According to r2SCAN+rVV10, C<sub>16</sub>H<sub>12</sub>F<sub>3</sub>NO<sub>2</sub> (space group P-1, No. 2) has an effective mass of holes at 11° to the b-axis of 4.0 mₑ, a m<sub>h</sub> at 23° to the (100) plane normal of 8.5 mₑ and an effective mass of holes in a direction inclined at 16° to [1−11] of 18 mₑ.